Calculated properties

crystal & space group & system & method & length of the most stretched W–Se bond at 17.5% shear strain [angstrom] & length of the most stretched W–Se bond at 21% shear strain [angstrom] & length of the most stretched W–Se bond at 24.5% shear strain [angstrom] \\
\hline
WSe$_2$ & No. 194 & 2H, relaxed (pure) shear in the (10-10)[-12-10] system & r²SCAN+rVV10 & 2.598 & 2.608 & 2.616 \\